Within r²SCAN+rVV10, a 2D sheet of trigonal H2CoO2 (P-3m1) (layer count 2) is found to have a WF of 1.86 eV.
monoclinic ZnSiS3 (Cc) was studied in PBEsol, where its lowest zone-center optical phonon frequency (negative if imaginary) equals 76.33 cm⁻¹.
Within BLYP, the (110) facet of monoclinic ScBN2 (C2/m) (7.8 Å thick) (remark: doubtful: it includes the strain energy of another functional's geometry) is found to have a γ_surf of -0.40 J/m^2.
The (001) facet of high-temperature clinoenstatite (MgSiO3) (9.8 Å thick) was studied in LDA, where its valence band maximum below the vacuum level equals 6.47 eV.
Within r2SCAN, a neutral Pb vacancy (6-fold site) in Pb3ZrTi2O9 (Pm) (30-atom cell, from the pure elements) (remark: doubtful: it includes the strain energy of another functional's geometry) is found to have an E_form of 4.22 eV.
Within GFN1-xTB (tight binding), monoclinic InAl5As5P (Cm) is found to have a bulk elastic modulus of 65 GPa.
The (001) facet of monoclinic LuLaO3 (P2_1/m) (13.3 Å thick) was studied in r2SCAN, where its valence band maximum below the vacuum level equals 4.17 eV.
Within PBEsol, the point defect N_i (q = 0) in pyrite CoS2 (calculated in a cell of 24 atoms) is found to have an average DOS within approximately ±0.4 eV of the Fermi level of 0.653 states/eV per atom, a net spin magnetization integrated over the cell of 0.000 Bohr magnetons and a maximum spin magnetic moment on a single atom of 0.000 Bohr magnetons.
monoclinic AlGaInScO6 (Cm) was studied in LDA, where its orientationally averaged effective hole mass (harmonic average) equals 2.236 m_0.
Within HSE06@PBE, the (010) surface of InI (Cmcm) (12.4 Å film) is found to have a calculated band gap of 2.06 eV.
Within PBE, a 2D sheet of Al3InSc2S3Te6 (remark: doubtful) is found to have a WF of 5.16 eV.
The point defect Ag_Pt in rhombohedral Pb2GaHg2Pt (R-3m) (1/4 substitution) was studied in PBE, where its average DOS within approximately ±0.4 eV of the Fermi level equals 0.378 states/eV per atom.